When a single Cu adatom on a pseudomorphic two-layer Zn film on Cu(100) is calculated with RPBE (remark: the same calculation in r2SCAN+rVV10 missed its lab check on metal adatoms; a lower site may have been missed; the adatom is metastable, as it's lower once it enters or rearranges the surface; the adatom is partly embedded, or the surface buckles under it; the added element's arrangement is assumed), the adsorption energy referenced to the isolated gas-phase atom (negative if bound) is -2.627 eV. We ran RPBE on one indium atom adsorbed on the bare (001) face of β-phase Mo2N (remark: the same calculation in r2SCAN+rVV10 missed its lab check on metal adatoms) and found that its adsorption energy referenced to the isolated gas-phase atom (negative if bound) is -2.184 eV. When an isolated Mn adatom on Ir(111) under 1.5% biaxial tensile strain is calculated with GGA-PBEsol (remark: the same calculation in r2SCAN+rVV10 missed its lab check on metal adatoms), the adsorption energy referenced to the isolated gas-phase atom (negative if bound) is -4.288 eV. When an isolated Ni atom adsorbed on the basal plane of single-layer 1T-ZrS2 is calculated with rev-vdW-DF2 (remark: the same calculation in r2SCAN+rVV10 missed its lab check on metal adatoms; the program warned about an electronic state), the adsorption energy referenced to the isolated gas-phase atom (negative if bound) is -4.721 eV. When a single Ga atom adsorbed on Pt(111) is calculated with GGA-PBEsol (remark: the same calculation in r2SCAN+rVV10 missed its lab check on metal adatoms), the adsorption energy referenced to the isolated gas-phase atom (negative if bound) is -4.410 eV. When a single Al adatom on Si(100)-(2×1), with one OH and one H on each dimer, and every OH on the same side of the row is calculated with rev-vdW-DF2 (remark: the same calculation in r2SCAN+rVV10 missed its lab check on metal adatoms; the adatom is only metastable, as it can react with the surface), the adsorption energy referenced to the isolated gas-phase atom (negative if bound) is -1.796 eV. We ran rev-vdW-DF2 on an isolated Ag atom adsorbed on the basal plane of single-layer 1T-PtS2 (remark: the same calculation in r2SCAN+rVV10 missed its lab check on metal adatoms) and found that its adsorption energy referenced to the isolated gas-phase atom (negative if bound) is -1.193 eV. When N_1 on monolayer WS2 is calculated with HSE06+D3(BJ)//r2SCAN+rVV10 (remark: not checked against measurements; the adatom is metastable, as it's lower once it enters or rearranges the surface), the adsorption energy referenced to the isolated gas-phase atom (negative if bound) is -0.901 eV. When a single B atom adsorbed on Zn(0001) is calculated with r2SCAN+rVV10 (remark: not checked against measurements; the adatom is metastable, as it's lower once it enters or rearranges the surface; the adatom is partly embedded, or the surface buckles under it), the adsorption energy referenced to the isolated gas-phase atom (negative if bound) is -3.128 eV. We ran RPBE on a single Co adatom on Al(111) with Bi in a quarter of its top layer (remark: the same calculation in r2SCAN+rVV10 missed its lab check on metal adatoms; the adatom is metastable, as it's lower once it enters or rearranges the surface; the adatom is partly embedded, or the surface buckles under it; the added element's arrangement is assumed) and found that its adsorption energy referenced to the isolated gas-phase atom (negative if bound) is -3.949 eV. We ran RPBE on a single Y atom adsorbed on Hf(0001) (remark: the same calculation in r2SCAN+rVV10 missed its lab check on metal adatoms; the slab's magnetism may be an artefact) and found that its adsorption energy referenced to the isolated gas-phase atom (negative if bound) is -3.926 eV. When an isolated Ag adatom on Rh(111) under 3% biaxial tensile strain is calculated with RPBE (remark: the same calculation in r2SCAN+rVV10 missed its lab check on metal adatoms; the program warned about an electronic state), the adsorption energy referenced to the isolated gas-phase atom (negative if bound) is -1.992 eV.